{"compound": "PtTe", "space_group": "P63/mmc", "method": "DFT (LDA)", "DOS near EF (about ±0.2 eV) [states/eV per atom]": 0.560, "⟨vF⟩ [10⁵ m/s]": 6.571}
{"compound": "W2VS5Te", "space_group": "P3m1", "system": "on the lattice of W2ZrS5Te", "method": "DFT (r2SCAN)", "DOS near EF (about ±0.2 eV) [states/eV per atom]": 0.098, "spin polarisation in the vicinity of the Fermi level [%]": 60.62, "max. atomic spin moment ms [μB]": 1.162}